Computed values

Within r2SCAN, Bi2 Ca1 O9 Ta2 in #36 is found to have a ρ of 8.55 g cm⁻³, an energy relative to competing phases of -25 meV atom⁻¹ and a cohesion energy of 6.04 eV per atom.
Bi1 La1 Sn1 in #129 was studied in r2SCAN, where its ρ equals 8.09 g cm⁻³, its energy relative to competing phases equals 159 meV atom⁻¹, its cohesion energy equals 3.87 eV per atom and its DOS at E_F equals 0.58 per eV per atom.
Within r2SCAN, Mg5 N8 Ta3 in #166 is found to have a ρ of 7.78 g cm⁻³, an energy relative to competing phases of 36 meV atom⁻¹, a cohesion energy of 5.72 eV per atom and a DOS at E_F of 0.16 per eV per atom.
Within r2SCAN, Ba1 Ge2 Mg3 in #12 is found to have a ρ of 3.96 g cm⁻³, an energy relative to competing phases of 46 meV atom⁻¹, a cohesion energy of 2.95 eV per atom and a DOS at E_F of 0.14 per eV per atom.
Within r²SCAN+rVV10, Cs2 Ge1 O2 Se1 in #11 is found to have a ρ of 4.24 g cm⁻³, an energy relative to competing phases of 56 meV atom⁻¹ and a cohesion energy of 3.97 eV per atom.
Hf1 Pt1 Zn2 in #63 was studied in r2SCAN, where its ρ equals 12.94 g cm⁻³, its energy relative to competing phases equals 18 meV atom⁻¹, its cohesion energy equals 4.42 eV per atom and its DOS at E_F equals 0.28 per eV per atom.
Al4 Fe7 Ga1 in #8 was studied in r2SCAN, where its ρ equals 6.21 g cm⁻³, its energy relative to competing phases equals 61 meV atom⁻¹, its cohesion energy equals 4.31 eV per atom and its DOS at E_F equals 0.49 per eV per atom.
Within r²SCAN+rVV10, Bi1 Sc4 Te3 in #164 is found to have a ρ of 6.26 g cm⁻³, an energy relative to competing phases of 14 meV atom⁻¹, a cohesion energy of 4.60 eV per atom and a DOS at E_F of 0.55 per eV per atom.
Fe1 Sc2 Si2 in #12 was studied in r2SCAN, where its ρ equals 4.07 g cm⁻³, its energy relative to competing phases equals -6 meV atom⁻¹ and its DOS at E_F equals 0.39 per eV per atom.
Pd1 Pt2 Sc4 in #139 was studied in PBEsol, where its ρ equals 8.78 g cm⁻³, its energy relative to competing phases equals 88 meV atom⁻¹ and its DOS at E_F equals 0.67 per eV per atom.
Within r2SCAN, alpha-Cr2O3 is found to have a ρ of 5.24 g cm⁻³, an energy relative to competing phases of -154 meV atom⁻¹ and a cohesion energy of 5.53 eV per atom. Experiment gives Cr2O3 (R-3c) a density of 5.21 g/cm³ (eskolaite, 298 K) and a cohesive energy of 5.54 eV per atom (heats of formation).
Within r2SCAN, Al1 Fe3 Mn4 in #71 is found to have a ρ of 6.75 g cm⁻³, an energy relative to competing phases of 42 meV atom⁻¹, a cohesion energy of 3.87 eV per atom and a DOS at E_F of 0.53 per eV per atom.
Within r2SCAN, Al3 Cu1 Er2 in #166 is found to have a ρ of 7.09 g cm⁻³, an energy relative to competing phases of 26 meV atom⁻¹ and a DOS at E_F of 0.55 per eV per atom.
N1 Sb3 Sn2 Zn2 in #5 was studied in r2SCAN, where its ρ equals 6.03 g cm⁻³, its energy relative to competing phases equals 134 meV atom⁻¹, its cohesion energy equals 2.71 eV per atom and its DOS at E_F equals 0.02 per eV per atom.
Fe2VSi in Fm-3m was studied in r2SCAN, where its ρ equals 7.10 g cm⁻³, its energy relative to competing phases equals -20 meV atom⁻¹, its cohesion energy equals 5.03 eV per atom and its DOS at E_F equals 0.36 per eV per atom.
Sc2TaPd9 in P4/mmm was studied in r2SCAN, where its ρ equals 10.97 g cm⁻³, its energy relative to competing phases equals -10 meV atom⁻¹, its cohesion energy equals 5.18 eV per atom and its DOS at E_F equals 0.15 per eV per atom.
Within r2SCAN, La2Ni16Ga in R3m is found to have a ρ of 8.73 g cm⁻³, an energy relative to competing phases of 36 meV atom⁻¹, a cohesion energy of 4.65 eV per atom and a DOS at E_F of 1.03 per eV per atom.
Within r2SCAN, Fe5 Ni1 in #65 is found to have a ρ of 8.05 g cm⁻³, an energy relative to competing phases of 8 meV atom⁻¹, a cohesion energy of 4.71 eV per atom and a DOS at E_F of 0.52 per eV per atom.
Within r2SCAN, O6 Pb1 Re2 in #166 (non-spin-polarized) is found to have a ρ of 9.53 g cm⁻³, a cohesion energy of 5.51 eV per atom and a DOS at E_F of 0.507 per eV per atom.
Within r2SCAN, Fe3In in Pmmn is found to have a ρ of 8.25 g cm⁻³, an energy relative to competing phases of 134 meV atom⁻¹, a cohesion energy of 3.96 eV per atom and a DOS at E_F of 0.52 per eV per atom.
N2 Ta1 Y1 in #62 was studied in r2SCAN, where its ρ equals 9.86 g cm⁻³, its energy relative to competing phases equals 26 meV atom⁻¹, its cohesion energy equals 7.05 eV per atom and its DOS at E_F equals 0.10 per eV per atom.
Pt2Mo-type VNi2 in Immm was studied in r2SCAN, where its ρ equals 8.39 g cm⁻³, its energy relative to competing phases equals -10 meV atom⁻¹, its cohesion energy equals 4.88 eV per atom and its DOS at E_F equals 0.82 per eV per atom.
Within r2SCAN, RhSi in P21/c is found to have a ρ of 8.25 g cm⁻³, an energy relative to competing phases of 24 meV atom⁻¹, a cohesion energy of 5.88 eV per atom and a DOS at E_F of 0.07 per eV per atom. Measurements on RhSi (cubic, P213) find a density of 8.51 g/cm³.
Within r2SCAN, As2 Cu1 Gd1 in #129 is found to have a ρ of 8.09 g cm⁻³, an energy relative to competing phases of -38 meV atom⁻¹, a cohesion energy of 4.33 eV per atom and a DOS at E_F of 0.22 per eV per atom.